First-principles data

Formula  System  Theory  Remark  C-H distance in the transition state (breaking bond) [Å]  Magnitude of the transition state's imaginary frequency (rigid slab) [cm-1]  Net Bader charge on the adsorbate in the transition state [e]  Zero-point correction to the forward barrier [eV]
reaction Ir(hfac)(CO)2* → Ir(CF3C(O)CC(CF3)O)(CO)2* + H* on Ir(211) precovered with 5.5 H per nm²  1.82 nm² cell, hfac: hexafluoroacetylacetonate  rev-vdW-DF2  -  1.51  905  -0.55  -0.16
reaction Ru(Me-amd)2(CO)2* → Ru(CH3NC(CH3)NCH2)(Me-amd)(CO)2* + H* on Ru(0001) precovered with 12.6 Si per nm²  1.59 nm² cell, Me-amd: N,N'-dimethylacetamidinate  rev-vdW-DF2  the layer has a lower arrangement that the search missed; the surface itself rearranges; the search may have missed a lower arrangement of the layer  1.76  314  -0.05  -0.11